With HSE06, we obtain for oxygen vacancy near the interface of silicon (001) with Si₄O₅N₂ (4.7 Å deep in amorphous Si₄O₅N₂ measured from interface 1, site bonded to 2 Si atoms, Fermi level at the VBM of Si, O₂ molecules as reservoir) (remark: one site in one model; the defect moves or rebonds away from this site; probably a metastable form; not converged with the cell's size; not checked against measurements) a formation energy of the +2 charge state of 6.22 eV. Calculations on TiO₂ in its rutile form ((101) film strained 25% of the way to the lattice of SnO2, space group P1, the ideal rutile cell's axes, single domain at 0 K and fixed strain) with PBEsol (remark: the same calculation in r2SCAN+rVV10 missed its lab check; its symmetry isn't settled; undoped rutile TiO2 comes out much too soft) yield a relative permittivity normal to the film between −1 and +1 MV/cm of 409, an out-of-plane induced polarization at 1 MV/cm (stiffer sense) of 36.07 μC/cm² and an out-of-plane energy storage density at 1 MV/cm (stiffer polarity) of 12.12 J/cm³. Calculations on Pca2₁ Hf₀.₅Zr₀.₅O₂ with 6.25% Al on cation sites, compensated by vacancies on 1.56% of O sites ((001) film, -2% biaxial strain, one Hf₁₅Zr₁₅Al₂O₆₃ SQS, lowest-barrier unconstrained switching path found, 32 f.u.) with PBEsol (remark: not checked against measurements) yield a ferroelectric switching barrier of 31.8 meV per formula unit. Calculations on solid BiI3 (layered structure, space group R-3, 2 formula units per primitive cell) with rev-vdW-DF2 (remark: this method missed its lab check on differences between like compounds; melting and decomposition are ignored; this functional's sublimation energies depend on the pseudopotentials) yield a log10 of the vapor pressure in Pa at 25 °C of -11.5, a log10 of the vapor pressure in Pa at 300 °C of 1.0, a log10 of the vapor pressure in Pa at 350 °C of 2.1, a log10 of the vapor pressure in Pa at 400 °C of 3.0 and a sublimation point at 1 Torr of 624 K. Calculations on a short-circuited Hf(0001)/wurtzite Al₀.₆₇Sc₀.₃₃N(0001)/Hf(0001) capacitor (single-domain film 8 cation planes thick, less abundant cation ordered in zigzag chains, hexagonal close-packed hafnium strained to match the film) with TASK on r2SCAN+rVV10 geometries (remark: the same calculation in r2SCAN+rVV10 missed its lab check; an interface reacted; a band edge is near the Fermi level in r2SCAN+rVV10, so carriers may spill into the film; includes any change in the interface's bonding) yield a change in electron Schottky barrier height on polarization reversal (P away from minus toward the electrode) of -0.82 eV. Calculations on the etch step *In + *OH + HF(g) → *In-F + H2O(g) (HF turning OH into H2O, with its F going to In; once the site has reacted with 1 HF) on adsorbate-free amorphous InGaZnO₄ (simulation cell with a 1.16 nm² cross-section parallel to the surface) with rev-vdW-DF2//r2SCAN+rVV10 (remark: not checked against measurements; one patch of a glass that a learned potential made) yield an activation barrier relative to the adsorbed state of 0.23 eV, a ΔE_TS (relative to the separated reactants) of -0.17 eV, a reverse barrier height referenced to the adsorbed products of 0.17 eV and a largest cumulative energy rise from any state to a later one on the reaction and desorption pathway of 0.39 eV. With LDA, we obtain for a stack of MoS2, MoS2 and WS2 (bottom to top) in AbA CaC BcB stacking (anion positions in capital letters, lowest plane first, strained to remove the lattice mismatch) (remark: not checked against measurements) an a-axis lattice constant of 3.124 Å, a Δφ (electrostatic potential in vacuum, above minus below) of 207.3 mV and a P_2D (out of plane, positive upward) of 1.835 pC/m. Calculations on one Sb atom in Cu(110) (substitutional site, top surface layer) with r2SCAN+rVV10 on rescaled rev-vdW-DF2 geometries (remark: the same calculation in rev-vdW-DF2 missed its lab check on pure metals) yield a Sb-on-Cu defect formation energy E_f (chemical potentials: gas-phase SbH₃ − 3/2 H₂ for Sb, elemental solid for Cu) of -2.83 eV and a segregation energy relative to the equivalent site 3.7 Å below the surface (negative if this site is favored) of -2.22 eV. With HSE06, we obtain for oxygen vacancy (V_O) close to the interface between amorphous Al₂O₃ and amorphous InGaZnO₄ (0.2 Å into the amorphous InGaZnO4 from interface 1, total charge 0, reaction: the O vacancy + H2 → 2 H on its cations) (remark: one path at one site in one model; not checked against measurements) a ΔE_rxn of 0.40 eV. With r2SCAN+rVV10, we obtain for atomic Cl adsorbed on bare Si(111), with adatoms and rest atoms (2×2) (adsorbate density 0.65 nm^-2) (remark: the gap nearly closes, so it's sensitive to the cell and method) an adsorption-induced vacuum level shift of 0.09 eV and an adsorbate spin magnetic moment from Hirshfeld partitioning (absolute value) of 0.00 Bohr magnetons. With HSE06 on r2SCAN geometries, we obtain for an In atom (bonded to 6 O; 3.15 Å from the defect) at interstitial H (charge +1; as a hydroxyl; nearest metals In at 2.5 Å, In at 2.7 Å, Zn at 2.7 Å, In at 2.9 Å and In at 3.1 Å) in a-In–Ga–Zn–O with cation ratio In:Ga:Zn = 10:1:1 (remark: such values missed their lab check, which had only other elements; a learned potential made the glass; the sign means little, as η is near 1) a quadrupole coupling constant C_Q of ¹¹⁵In of -197 MHz. With a mean-field microkinetic model on optB88-vdW//rev-vdW-DF2 (worse than guessing on published processes), we obtain for thermal atomic layer deposition of RuAl from RuH₂(PF₃)₄ followed by Al(C₂H₅)₃ on the Al-terminated RuAl(100) surface (doses: 10 Pa for 2 s then 100 Pa for 10 s, with 5 s purges) (remark: this model missed its lab check; growth from the precursor alone may be false; the cycles deposit an excess of the co-reactant's metal, with solid AlP favoured; the co-reactant alone keeps depositing its own metal; the outcome rests on a by-product's vapour pressure, which is very unsure) a net Al atom uptake per ALD cycle at 300 °C of 1.8 atoms/nm² and a net Ru atom uptake per ALD cycle at 300 °C of 0.022 atoms/nm². With binary-encounter-Bethe (BEB) theory on Hartree-Fock orbitals with an ωB97M-V threshold, we obtain for gaseous Rh(Me-amd)(C2H4) (name: (N,N'-dimethylacetamidinato)(ethylene)rhodium) (remark: not checked against measurements; Hartree-Fock's electronic state may differ from DFT's) a peak electron-impact total ionization cross section (TICS) of 25.8 Å² and an electron ionization (EI) cross-section peak energy of 76 eV. Calculations on the band of the O-H stretch of hydrogen-bonded OH bonded to Ga (one mode per cell) on GaN(0001) surface with 75% of the surface Ga sites terminated by OH and 25% by H₂O (cell covering 1.0 square nanometres) with r2SCAN+rVV10 (remark: the slab has an unscreened polarization field) yield a harmonic vibrational wavenumber ν̃ of 3640 cm-1 and a vibrational wavenumber in the harmonic approximation with hydrogen exchanged for deuterium of 2650 cm-1. Calculations on an inhibitor layer of (dimethylamino)trimethylsilane (bound by SiMe3(NMe2) → SiC5H14N* + ½ H2) on pristine Ru(0001) (cell footprint 1.57 nm²) with rev-vdW-DF2//r2SCAN+rVV10 (remark: r2SCAN+rVV10 missed its lab check on layers' densities and losses) yield a differential reaction energy per molecule between coverages of 0 and 0.6 nm⁻² of -1.35 eV, a differential reaction energy per molecule between coverages of 0.6 and 1.3 nm⁻² of -1.10 eV, a differential reaction energy per molecule between coverages of 1.3 and 1.9 nm⁻² of -0.98 eV and a differential reaction energy per molecule between coverages of 1.9 and 2.5 nm⁻² of 0.11 eV. Calculations on gaseous TaCl4(NEt2) (name: tetrachloro(diethylamido)tantalum) with ωB97M-V//ωB97X-D3(BJ) (remark: not checked against measurements; the ion is at best metastable) yield an AIE of 8.37 eV.